crystal	space group	case	theory	lowest optical-branch frequency at the BZ center (negative for an imaginary mode) [cm⁻¹]
tetragonal Ag2ZnPbTe4	I-42m, No. 121	-	PBEsol	32.38
hexagonal LaNi3Cu2	P6/mmm, No. 191	(0001)-plane biaxial strain: +2.4%	HSE06	41.27